Formula	Symmetry	System	Method	Average DOS within approximately ±0.2 eV of the Fermi level [states/eV per atom]	Spin polarization near the Fermi level [%]	Largest on-site spin moment [Bohr magnetons]
Sn2SbVO6	Pmm2, No. 25	on the lattice of Sn2SbNbO6	r2SCAN meta-GGA	0.242	78.81	0.631